{"compound": "Dion–Jacobson RbLaTa2O7", "method": "r²SCAN", "effective mass of electrons [m_e]": 0.57}